DFT results

formula; experiment; functional; remark; result
Pa-3 PdAs2(110) contact to Fm-3m HfO2(110); -; r2SCAN+rVV10 with HSE06 band edges; this method failed a lab check: a barrier's change between two metals on one substrate; "Schottky barrier height for electrons 1.54 eV; Schottky barrier height for holes 3.89 eV"
Fm-3m Cu(111) contact to Fd-3m Si(111); Cu on Si: Schottky barrier for electrons = 0.58 eV (300 K, n-type), Schottky barrier for holes = 0.46 eV (p-type); r2SCAN+rVV10 with HSE06 band edges; this method failed a lab check: a barrier's change between two metals on one substrate; "Schottky barrier height for electrons 0.72 eV; Schottky barrier height for holes 0.39 eV"
Er in contact with Si(110); Er on Si: Schottky barrier for electrons = 0.33 eV (lightly doped n-type, diode saturation current), Schottky barrier for holes = 0.68 eV (p-type Si); r2SCAN with HSE06 band edges; 4f levels left out; "Schottky barrier height for electrons 0.43 eV; Schottky barrier height for holes 0.69 eV"
InGaAs2 with an a-Si0.6La0.4O1.8 overlayer; -; r2SCAN with hybrid band edges; "a learned potential made the glass; this method failed its lab check"; "conduction band offset (CBO, Si0.6La0.4O1.8 minus InGaAs2) 3.786 eV; valence band offset (VBO, barrier for holes from InGaAs2 into Si0.6La0.4O1.8) 3.048 eV"
MoS2 monolayer with an a-Ga2Zn2O5 overlayer; -; r2SCAN with hybrid band edges; "a learned potential made the glass; this method failed its lab check"; "conduction band offset (CBO, Ga2Zn2O5 minus MoS2) 0.514 eV; valence band offset (VBO, barrier for holes from MoS2 into Ga2Zn2O5) 1.256 eV"
NiSi2 in contact with Si(110), with segregated Ge; -; r2SCAN with HSE06 band edges; this method failed its lab check; "Schottky barrier height for electrons 0.45 eV; Schottky barrier height for holes 0.67 eV"
Cu(111) coating on ScN(001); -; r2SCAN+rVV10 with HSE06 band edges; -; Schottky barrier height for electrons -0.20 eV
Pm-3m PdCu3(110) contact to F-43m HfPdSn(110); -; r2SCAN+rVV10 with HSE06 band edges; this method failed a lab check: a barrier's change between two metals on one substrate; "Schottky barrier height for electrons 0.29 eV; Schottky barrier height for holes 0.29 eV"